DFT results

Task: estimate the r²SCAN+rVV10 result for AlN with 4.17% cation-site B doping in the layered-hexagonal (h-BN-type) phase, layers held planar (+2% biaxial strain relative to the wurtzite phase's (0001) plane, one Al46B2N48 SQS cell).
Answer: mean Bader charge of Al 2.53 e, mean Bader charge of B 2.29 e and mean Bader charge of N -2.52 e

Q: What does r²SCAN+rVV10 give for layered hexagonal (held flat) AlN with Y on 16.7% of the cation sites (clamped to the wurtzite phase's (0001) plane at -1% biaxial strain, one quasi-random Al40Y8N48 cell)?
A: The mean Bader charge of Al is 2.51 e, the mean Bader charge of Y is 1.95 e and the mean Bader charge of N is -2.42 e.

Q: What does r²SCAN+rVV10 give for Al-substituted m-phase HfO2 (P21/c) with an Al cation fraction of 6.25% and a compensating O-vacancy fraction of 1.56% (epitaxially strained to the (111) plane of the polar phase at +3% biaxial strain, in its own lowest-energy orientation, single Hf30Al2O63 SQS)?
A: The mean Bader charge of Al is 2.59 e, the mean Bader charge of Hf is 2.72 e and the mean Bader charge of O is -1.38 e.

Task: estimate the r²SCAN+rVV10 result for layered hexagonal (held flat) AlN with In on 33.3% of the cation sites (clamped to the wurtzite phase's (0001) plane at +3% biaxial strain, one quasi-random Al32In16N48 cell).
Answer: mean Bader charge of Al 2.51 e, mean Bader charge of In 1.63 e and mean Bader charge of N -2.21 e

Task: estimate the r²SCAN+rVV10 result for wurtzite-type Al0.75Sc0.25N with boron substituted on 8.33% of the cation sites ((0001) film, -1% biaxial strain, one Al32Sc12B4N48 SQS).
Answer: mean Bader charge of Al 2.50 e, mean Bader charge of B 2.25 e, mean Bader charge of Sc 1.88 e and mean Bader charge of N -2.32 e

Task: estimate the r²SCAN+rVV10 result for wurtzite-type AlN with lanthanum substituted on 8.33% of the cation sites ((0001) film, -1% biaxial strain, one Al44La4N48 SQS).
Answer: mean Bader charge of Al 2.49 e, mean Bader charge of La 1.80 e and mean Bader charge of N -2.44 e

Q: What does r²SCAN+rVV10 give for wurtzite AlN co-doped with Ga (16.7% of cation sites) and Y (16.7% of cation sites) (zero pressure, one Al32Ga8Y8N48 SQS)?
A: The mean Bader charge of Al is 2.49 e, the mean Bader charge of Ga is 1.62 e, the mean Bader charge of Y is 1.97 e and the mean Bader charge of N is -2.26 e.

Task: estimate the r²SCAN+rVV10 result for AlN in the NaCl (B1) structure containing 16.7% zinc and 8.33% tantalum on the metal sites (zero pressure, one Al36Zn8Ta4N48 SQS).
Answer: mean Bader charge of Al 2.54 e, mean Bader charge of Ta 2.65 e, mean Bader charge of Zn 1.20 e and mean Bader charge of N -2.32 e

Q: What does r²SCAN+rVV10 give for tetragonal (P42/nmc) Hf0.5Zr0.5O2 with Al on 6.25% of the cation sites, Y on 6.25% of the cation sites and compensating vacancies on 3.12% of the O sites (stress-free, one quasi-random Hf14Zr14Al2Y2O62 cell) (remark: the tetragonal cell is distorted, and is tetragonal only on average)?
A: The mean Bader charge of Al is 2.58 e, the mean Bader charge of Hf is 2.73 e, the mean Bader charge of Zr is 2.69 e, the mean Bader charge of Y is 2.26 e and the mean Bader charge of O is -1.38 e.

Q: What does r²SCAN+rVV10 give for O-doped layered hexagonal Al0.67Sc0.33N, held flat, with O on 6.25% of anion sites and 2.08% of cation sites vacant for compensation (zero pressure, one Al31Sc16N45O3 SQS)?
A: The mean Bader charge of Al is 2.51 e, the mean Bader charge of Sc is 1.89 e, the mean Bader charge of N is -2.30 e and the mean Bader charge of O is -1.60 e.

Task: estimate the r²SCAN+rVV10 result for wurtzite Al0.75Sc0.25N with Y on 8.33% of the cation sites ((0001) film at +1% biaxial strain, one quasi-random Al32Sc12Y4N48 cell).
Answer: mean Bader charge of Al 2.49 e, mean Bader charge of Y 1.97 e, mean Bader charge of Sc 1.89 e and mean Bader charge of N -2.29 e

Q: What does r²SCAN+rVV10 give for aluminum-doped ZrO2, antipolar orthorhombic phase (Pbca), 6.25% of cation sites doped, 1.56% of oxygen sites vacant as compensation (epitaxially strained to the (111) plane of the polar phase at +3% biaxial strain, in its own lowest-energy orientation, single Zr30Al2O63 SQS)?
A: The mean Bader charge of Al is 2.58 e, the mean Bader charge of Zr is 2.69 e and the mean Bader charge of O is -1.36 e.

Task: estimate the r²SCAN+rVV10 result for halite-type AlN with lutetium replacing 4.17% of the host cations (zero pressure, one Al46Lu2N48 SQS).
Answer: mean Bader charge of Al 2.54 e, mean Bader charge of Lu 1.94 e and mean Bader charge of N -2.52 e

Task: estimate the r²SCAN+rVV10 result for halite-type AlN with lutetium replacing 41.7% of the host cations (zero pressure, one Al28Lu20N48 SQS).
Answer: mean Bader charge of Al 2.50 e, mean Bader charge of Lu 1.95 e and mean Bader charge of N -2.27 e

Q: What does r²SCAN+rVV10 give for layered hexagonal (held flat) AlN with Gd on 33.3% of the cation sites (clamped to the wurtzite phase's (0001) plane at -2% biaxial strain, one quasi-random Al32Gd16N48 cell)?
A: The mean Bader charge of Al is 2.47 e, the mean Bader charge of Gd is 1.87 e and the mean Bader charge of N is -2.27 e.

Q: What does r²SCAN+rVV10 give for wurtzite Al0.67Sc0.33N with B on 16.7% of the cation sites ((0001) film at -2% biaxial strain, one quasi-random Al24Sc16B8N48 cell)?
A: The mean Bader charge of Al is 2.50 e, the mean Bader charge of Sc is 1.88 e, the mean Bader charge of B is 2.24 e and the mean Bader charge of N is -2.25 e.

Q: What does r²SCAN+rVV10 give for wurtzite AlN co-doped with In (8.33% of cation sites) and La (8.33% of cation sites) (zero pressure, one Al40In4La4N48 SQS)?
A: The mean Bader charge of Al is 2.49 e, the mean Bader charge of In is 1.54 e, the mean Bader charge of La is 1.79 e and the mean Bader charge of N is -2.35 e.

Task: estimate the r²SCAN+rVV10 result for tetragonal (P42/nmc) Hf0.5Zr0.5O2:Al with Al at a cation-site fraction of 6.25% and compensating V_O at an O-site fraction of 1.56% (epitaxially strained to the (111) plane of the polar phase at +3% biaxial strain, in its own lowest-energy orientation, single Hf15Zr15Al2O63 SQS) (remark: the tetragonal cell is distorted, and is tetragonal only on average).
Answer: mean Bader charge of Al 2.59 e, mean Bader charge of Hf 2.72 e, mean Bader charge of Zr 2.70 e and mean Bader charge of O -1.37 e

Q: What does r²SCAN+rVV10 give for wurtzite-type AlN with scandium substituted on 29.2% of the cation sites (zero pressure, one Al34Sc14N48 SQS)?
A: The mean Bader charge of Al is 2.49 e, the mean Bader charge of Sc is 1.88 e and the mean Bader charge of N is -2.32 e.

Task: estimate the r²SCAN+rVV10 result for orthorhombic antipolar Hf0.5Zr0.5O2 (space group No. 61, Pbca) containing aluminum on 9.38% and phosphorus on 9.38% of its cation sites (zero pressure, one Hf13Zr13Al3P3O64 SQS).
Answer: mean Bader charge of Al 2.59 e, mean Bader charge of Hf 2.73 e, mean Bader charge of Zr 2.68 e, mean Bader charge of P 3.83 e and mean Bader charge of O -1.40 e

Q: What does r²SCAN+rVV10 give for HfO2 with the monoclinic P21/c structure and dual cation substitution by Al (6.25%) and Nb (6.25%) (zero pressure, one Hf28Al2Nb2O64 SQS)?
A: The mean Bader charge of Al is 2.60 e, the mean Bader charge of Hf is 2.72 e, the mean Bader charge of Nb is 2.89 e and the mean Bader charge of O is -1.36 e.

Q: What does r²SCAN+rVV10 give for wurtzite AlN co-doped with Mg (16.7% of cation sites) and Si (16.7% of cation sites) ((0001) film, -3% biaxial strain, one Al32Mg8Si8N48 SQS)?
A: The mean Bader charge of Al is 2.50 e, the mean Bader charge of Mg is 1.69 e, the mean Bader charge of Si is 3.16 e and the mean Bader charge of N is -2.48 e.

Task: estimate the r²SCAN+rVV10 result for tetragonal (P42/nmc) Hf0.5Zr0.5O2:Al with Al at a cation-site fraction of 12.5% and compensating V_O at an O-site fraction of 3.12% (epitaxially strained to the (111) plane of the polar phase at 0% biaxial strain, in its own lowest-energy orientation, single Hf14Zr14Al4O62 SQS) (remark: the tetragonal cell is distorted, and is tetragonal only on average).
Answer: mean Bader charge of Al 2.58 e, mean Bader charge of Hf 2.73 e, mean Bader charge of Zr 2.69 e and mean Bader charge of O -1.39 e

Task: estimate the r²SCAN+rVV10 result for hexagonal Al0.67Sc0.33N (layered, basal planes fixed flat) with 18.8% Zn cation-site occupancy and a compensating N-site vacancy fraction of 6.25% (zero pressure, one Al23Sc16Zn9N45 SQS).
Answer: mean Bader charge of Al 2.50 e, mean Bader charge of Sc 1.88 e, mean Bader charge of Zn 1.05 e and mean Bader charge of N -2.15 e